| formula | symmetry | case | theory | remark | surface energy [J/m²] |
|---|---|---|---|---|---|
| AgPdO₂(201̄) surface | P2/m, monoclinic | - | DFT (r2SCAN) | may be polar | 1.1 |
| KCu₂S₃(131) surface | Cmcm, orthorhombic | - | DFT (r2SCAN) | - | 0.3 |
| MgAl5O7N | R3m | (01-12) surface | DFT (r2SCAN) | - | 1.5 |
| Hf₄BN₂(012) surface | Cmcm, orthorhombic | - | DFT (r2SCAN) | - | 2.1 |
| Zn₃TeSe₂(010) surface | Cc, monoclinic | - | r2SCAN+rVV10 | - | 0.5 |
| Zr₅N₂(010) surface | C2/c, monoclinic | - | r2SCAN+rVV10 | - | 2.3 |
| CaTiF5 | C2/c | (100) surface | DFT (r2SCAN) | - | 0.5 |
| Fe7Ni | Im-3m | (321) surface | DFT (r2SCAN) | - | 2.7 |
| CsCl-type RuGa(221) surface | - | - | DFT (r2SCAN) | - | 2.1 |
| Fe3Co2 | R-3m | (0001) surface | DFT (r2SCAN) | - | 2.6 |
| Na₂Ba₂Mg₁₅(101̄0) surface | R3̄m, rhombohedral | - | r2SCAN+rVV10 | - | 0.8 |
| Cr3Au5 | Cmmm | (010) surface | r2SCAN+rVV10 | - | 1.6 |
| Ni₅S₈(100) surface | F4̄3m, cubic | nonmagnetic calculation | r2SCAN+rVV10 | - | 0.6 |
| Ca₄Hg₃Sb(111) surface | Im3̄m, cubic | - | DFT (r2SCAN) | - | 0.7 |
| CdGaF5 | C2/c | (110) surface | DFT (r2SCAN) | perhaps lowered by a distortion | 0.5 |
| antiperovskite La₃AlC(111) surface | - | - | r2SCAN+rVV10 | - | 1.0 |
| α-NaFeO2-type KCeS₂(101̄7) surface | - | - | DFT (r2SCAN) | - | 0.5 |
| BaMg₂(112̄2) surface | P6₃/mmc, hexagonal | - | DFT (r2SCAN) | - | 0.6 |
| Mg₄Al₆O₁₂Te(211) surface | I4̄3m, cubic | - | DFT (r2SCAN) | may be polar | 1.9 |
| NbNi₁₅Si₂₄(202̄1) surface | P3m1, trigonal | nonmagnetic calculation | DFT (r2SCAN) | - | 1.6 |
| HfZrO4 | P21 | (10-2) surface | DFT (r2SCAN) | - | 1.5 |
| LiIn₂PSe₂(116) surface | I4̄m2, tetragonal | - | r2SCAN+rVV10 | - | 0.7 |
| HfIrCu(010) surface | Cmcm, orthorhombic | - | DFT (r2SCAN) | - | 1.8 |
| LiDySe₂(101̄4) surface | R3̄m, rhombohedral | - | r2SCAN+rVV10 | - | 0.6 |